First-principles data

| Crystal | Symmetry | Functional | E$_{ST}$(h⁺) [eV] | Self-trapped hole (STH) level above E$_v$ [eV] |
|---|---|---|---|---|
| calcite-type aluminium orthoborate | - | r²SCAN | 0.62 | 1.92 |
| RbLiF2 | C2/c | r²SCAN | 1.78 | 4.52 |
| AlGaSiO$_5$ | P$\bar{1}$ | r²SCAN | 0.87 | 2.30 |
| potassium aluminium molybdate (KAlMo$_2$O$_8$) | P$\bar{3}$m1 | r²SCAN | 0.43 | 1.70 |
| Cs$_3$SbO$_4$ | P2$_1$/m | r²SCAN | 0.73 | 1.83 |
| cesium hexafluorostannate(IV) (Cs$_2$SnF$_6$) | P$\bar{3}$m1 | r²SCAN | 1.72 | 4.39 |
| anatase (titanium(IV) oxide) | - | r²SCAN | 0.35 | 1.27 |
| K$_2$SiTeO$_6$ | R3 | r²SCAN | 1.20 | 3.08 |